Calculated properties

Task: estimate the HSE06 result for InVO2 (R-3m) (under +3% shear between [0001] and [1-100]).
Answer: calculated band gap 0.0 eV

Q: What does r2SCAN+SOC give for SrCaAuAg (F-43m)?
A: The calculated band gap is 0.0 eV.

Task: estimate the ωB97X result for GaAl2PAs2 (P3m1) (-1.2% biaxial strain in the (0001) plane).
Answer: calculated band gap 6.2 eV

Q: What does HSE06 give for Co2FeSi (Fm-3m) (+0.75% isotropic strain within the (001) plane)?
A: The calculated band gap is 0.0 eV.